First-principles data

When an O atom (neighbours In at 2.17 Å (which has 6 O), In at 2.18 Å (5 O), In at 2.33 Å (7 O), In at 2.59 Å (6 O)) in amorphous InGaZnO_x (In/Ga/Zn molar ratio 10/1/1) (quenched, defect-free, sample ID 2, 1 eV broadening applied, energy calibrant: measured ZnO peak) is calculated with r2SCAN with a full core hole (remark: not checked against measurements; a learned potential made the glass), the O K-edge XANES peak height (absolute cross section, peak 1 of 3) is 1.20 Mb, the σ_peak (O K-edge, 2nd of 3 peaks) is 0.75 Mb and the O K-edge XANES peak cross-section (peak 3 of 3) is 0.52 Mb.

When a surface Ni atom (bonded to 5 Si, and to Ga of the adsorbate; 0.1 Å below the adsorbate-free surface's top heavy atom) beside intact adsorbed GaMe3 on clean NiSi(010) surface (indexed in Pnma with b as the shortest axis) (coverage = 0.89/nm2) is calculated with r2SCAN on r2SCAN+rVV10 geometries (remark: the thin slab distorts; the surface is metastable, as it has a lower form; at best metastable, as a reacted form is lower), the Bader charge on Ni in the ground state is -0.39 e and the Ni Bader charge (core-hole state, incl. hole charge) is -0.02 e.

When Re on Si's site in α-quartz SiO2 [P3221] (with the pure elements as reservoirs) is calculated with DFT-HSE06 (remark: a hybrid suits this metal reservoir poorly; not checked against measurements), the formation energy (EF = Eg/2) is 7.75 eV, the most stable charge state with the Fermi level at midgap is 0.00 e, the defect formation energy ΔHD,q (q = +2, EF = EV) is 2.32 eV, the defect formation energy ΔHD,q (q = +1, EF = EV) is 3.88 eV, the defect formation energy ΔHD,q (q = 0, EF = EV) is 7.75 eV and the defect formation energy ΔHD,q (q = -1, EF = EV) is 13.59 eV.

We ran PBEsol ΔSCF on r2SCAN+rVV10 geometries on a Br atom (bonded to Ti, and to Cu of the surface; one of 2 alike) of intact adsorbed TiBr4 on adsorbate-free Cu (111) facet (coverage = 1.14/nm2) (remark: its lab check passed, but had no case like this) and found that its Br 3d5/2 core-electron binding energy (CEBE) from EF on a scale anchored to one measured line is 68.90 eV.

We ran ωB97M-V//ωB97X-D3(BJ) on the gas-phase dissociation SnCl4(thf)⁻ (in loosely held pieces) → SnCl4⁻ + THF (thf: tetrahydrofuran) (remark: not checked against measurements) and found that its dissociation energy at 0 K is 0.32 eV.

When the reaction Al(Me-amd)(CH3)* → Al(Me-amd)* + CH3* on Ru(0001) (Me-amd: N,N'-dimethylacetamidinate) is calculated with rev-vdW-DF2 (remark: this method missed its lab check; no saddle, as the path falls straight to the products), the barrier along the proposed path, relative to the adsorbed reactant is 0.45 eV.

We ran one-shot HSE06 on r2SCAN+rVV10 orbitals and geometries on an unsupported 6-cation-layer ZrO₂ (101) slab cleaved from the tetragonal P42/nmc phase (planes indexed in a 3.6 Å × 3.6 Å × 5.2 Å cell, no surface passivation, 2 substitutional La (Zr site, 2nd cation layer) and 1 vacant O site per 45 Å² cell) (remark: not checked against measurements; the doped film is only metastable; the k-mesh can miss a band edge) and found that its IP (surface near the dopants) is 6.65 eV, its ionization energy I of the face farther from the dopants is 7.89 eV, its dopant-side electron affinity is 1.70 eV, its electron affinity χ on the far side of the film is 2.94 eV and its calculated band gap (counting any surface states) is 4.95 eV.

When Li₅Ni₃N₃ [P6̄2m, No. 189] (after r2SCAN structural relaxation) is calculated with HSE06 + Boltzmann transport with a constant relaxation time (remark: the same calculation in r2SCAN missed its lab check on Hall coefficients for a constant mean free path; a component's sign depends on the scattering that is assumed; so anisotropic that a polycrystal's value can lie far from the mean; numerically unsure, as it hardly conducts in one direction), the ordinary low-field Hall coefficient RH for B ∥ a at 295 K (negative for electrons) is -0.303 ×10⁻¹⁰ m³/C, the low-field ordinary RH (295 K, H ∥ c) is -15.0 ×10⁻¹⁰ m³/C and the ordinary Hall coefficient R0 in the weak-field limit at 295 K, averaged over directions (negative for electron-like carriers) is -5.21 ×10⁻¹⁰ m³/C.

When the initial uptake of MoCl5 after the inhibitor (dimethylamino)trimethylsilane (100 Pa; a layer with a one-molecule gap in each cell wherever it stays) on amorphous Si₃N₄ (4.3 NH₂ and 4.3 NH per nm²) relative to amorphous SiO₂ (4.1 OH per nm²) (p_precursor = 10 Pa) is calculated with transition-state theory on r2SCAN+rVV10 (no better than guessing on published processes) (remark: this method missed its lab check on sticking probabilities; first steps on ideal surfaces, not a film's selectivity; one patch of a glass that a learned potential made; the slab has a lower form; this approach missed its lab check on selectivity), the orders of magnitude by which the uptake rate on Si₃N₄ exceeds that on SiO₂ at 250 °C is 6.2.

When an O atom (bonded to 2 Si at 1.62 to 1.64 Å with an angle of 132°; 3.7 Å into the amorphous SiO2 from the electrode's outer plane) in a stack of amorphous SiO2 between Pt(111) electrodes is calculated with LAK ΔSCF on r2SCAN geometries (remark: atoms' shifts narrowly missed their lab check; one small model of the interface; the stack has a lower, rebuilt form; the shift's zero is unsure by a few tenths of an eV), the O 1s BE shift (reference: mean peak position in amorphous SiO₂, 3–5.5 Å from the metal) is -0.39 eV.

When Al substituting for Ga together with added F near the amorphous SiO₂/amorphous InGaZnO₄ interface (structural model 2) (depth in a-InGaZnO₄ = 6.4 Å, relative to interface 1) is calculated with DFT-HSE06 (remark: one site in one model; a metastable level; the glass itself may hold the carrier; the passivant doesn't stay bonded at the defect; this method missed its lab check), the (0/-1) charge transition level above the a-InGaZnO₄ VBM is 0.84 eV.

We ran rev-vdW-DF2 on the reaction Al(CH3)2* → Al(CH3)* + CH3* on Al/Ni-terminated NiAl(110) precovered with 6.4 CH per nm² (periodic surface cell of 0.94 square nanometres) (remark: the layer has a lower arrangement that the search missed) and found that its dTS(Al-C), breaking bond is 2.72 Å, its imaginary frequency of the transition state (magnitude, rigid slab) is 68 cm⁻¹, its Bader charge on the adsorbate in the transition state (net) is 0.50 e and its ZPE difference between transition state and initial state is 0.00 eV.

When the gas-phase dissociative electron attachment e⁻ + SnMe(NMe2)3 → Sn(NMe2)3⁻ + CH3 is calculated with r2SCAN-D4//ωB97X-D3(BJ) (remark: not checked against measurements), the thermochemical threshold Eth(0 K) is 0.12 eV.

We ran DFT-r2SCAN on the point defect Ir_{Ga} in wurtzite GaN (net magnetization 2 μB (q = 0), 3 μB (q = -1)) (remark: such barriers missed their lab check, and real ones can be far lower) and found that its classical electron capture barrier at charge 0 from the configuration coordinate diagram is 0.05 eV, its non-radiative electron-capture barrier by Marcus theory, starting from charge state 0 is 0.05 eV and its Marcus hole-capture barrier, q = -1 is 0.90 eV.

We ran rev-vdW-DF2 on a 4-layer stack of H-MoTe2 in AbA BcB AbA BaB stacking (stacking written from the bottom layer up, anion sites capitalized) (remark: not checked against measurements) and found that its separation of the closest atomic planes of layers 1 and 2 (numbered bottom to top) is 3.442 Å, its separation of the closest atomic planes of layers 2 and 3 (numbered bottom to top) is 3.447 Å and its separation of the closest atomic planes of layers 3 and 4 (numbered bottom to top) is 3.404 Å.

We ran HSE06-D3(BJ)//r2SCAN+rVV10 on the reaction O-H* + O-SiH2(NHtBu)* → (O)2SiH2* + tBuNH2 (later ligand exchange; following O-H* + SiH2(NHtBu)2 → O-SiH2(NHtBu)* + tBuNH2; the grafted Si is bonded to one O of the surface) on hydroxyl-covered α-Al₂O₃(0001) surface bearing 15.3 bridging OH groups nm⁻² (1.37 nm² simulation cell) (remark: r2SCAN+rVV10 missed its lab check on barriers; a higher saddle may lie on the way; the by-product is still bonded) and found that its energy barrier of the reverse surface reaction, from adsorbed products is 0.32 eV.

We ran LAK ΔSCF on r2SCAN geometries on an O atom (neighbours Ga at 1.87 Å (which has 4 O), In at 2.11 Å (4 O), In at 2.12 Å (5 O); 3.29 Å from the defect) at an O vacancy (charge 0; the missing O was bonded to 3 In and 1 Ga; nearest metals In at 1.6 Å, In at 2.2 Å, In at 2.5 Å, Ga at 2.6 Å and Zn at 3.4 Å) in amorphous InGaZnO4 of low density (4.75 g/cm³) (remark: not checked against measurements; a learned potential made the glass) and found that its oxygen 1s core-level binding energy minus its mean value in the film without defects is -0.41 eV.

When diffusion of interstitial Ru in ferroelectric orthorhombic HfO₂ (path: the lowest for long-range travel along one line, charge +1) is calculated with DFT-PBEsol (remark: a rival form or path lies close; the supercell may bias an open shell's anisotropy; not checked against measurements), the biaxial strain sensitivity of the activation energy for migration, (001) plane, tension positive is -56 meV/% and the slope of the hopping barrier versus tensile strain for uniaxial loading along [100] is -26 meV/%.

We ran PBEsol on rescaled r2SCAN geometries on a free-standing 0.61 nm diameter [111] nanowire of W [Im-3m] (5 atoms per repeat) (remark: not checked against measurements) and found that its energy per atom relative to the bulk crystal at 0 K is 2.508 eV per atom and its excess energy per unit nominal surface area at 0 K is 3.87 J m-2.

We ran r2SCAN on r2SCAN+rVV10 geometries on the reaction Si-CH3 + NH3 → Si-NH2 + CH4 of one molecule with one Si-CH3 bond in hydrogenated amorphous silicon carbonitride (SiCN:H) with 39% H (modelled as Si36N22C28H54) (at one 1.87 Å bond picked as typical, with the attacked Si bonded to 2 N and 2 C, and the leaving C to 3 H and 1 Si at angles of 107°, 111° and 115° to the bond) (remark: the same calculation in r2SCAN+rVV10 missed its lab check on reaction energies; the glass is a bond-switching model) and found that its net reaction energy (zero at infinitely separated molecule and glass, byproduct evolved as free gas, exothermic negative) is -0.77 eV.

When one Ar atom in hydrogenated amorphous carbon (a-C:H) with 36% H (modelled as C96H54) (at one cell's bottleneck, in a ring of 24 C atoms, centred 1.72 Å from the nearest atom of the undisturbed glass, closest contact Ar to H 2.09 Å) is calculated with transition-state theory on r2SCAN+rVV10 (remark: not checked against measurements; the glass is a bond-switching model; uncertain by an order of magnitude or more; a real film may be far more permeable), the base-10 logarithm of the gas permeability of that cell in mol/(m·s·Pa) at 25 °C in the dilute limit is -41.2, the base-10 logarithm of the gas permeability of that cell in mol/(m·s·Pa) at 200 °C in the dilute limit is -31.1 and the base-10 logarithm of the gas permeability of that cell in mol/(m·s·Pa) at 400 °C in the dilute limit is -26.0.

When the reaction Ta(HN(CH3)2)(N(CH3)2)2N* → Ta(N(CH3)2)2N* + HN(CH3)2* on N-terminated ε-TaN(10-11) is calculated with optB88-vdW//rev-vdW-DF2 (remark: the same calculation in rev-vdW-DF2 missed its lab check), the forward barrier Ea,fwd, referenced to the adsorbed reactant is 0.78 eV.

When interstitial B in rutile TiO2 [P42/mnm] is calculated with DD-RSH-CAM (remark: a lower state may be missing; this method missed its lab check on levels), the full width at half maximum of the emission band at 300 K for hole capture at charge +2 is 0.77 eV.

When the gas-phase dissociative electron attachment e⁻ + LuMe3 → LuMe2 + CH3⁻ is calculated with B2GP-PLYP-D3(BJ)//ωB97X-D3(BJ) (remark: not checked against measurements), the thermochemical threshold Eth(0 K) is 2.78 eV.